## single Sr atom on suspended single-layer 1T-PtSe2 with one V_Se in the top face, as adsorbed, incident from above
r2SCAN+rVV10 results
Bader charge of Sr: 1.52 e
Hirshfeld moment of Sr: 0.12 μB
net spin moment: 2 μB
shortest Sr-Pt distance: 3.00 Å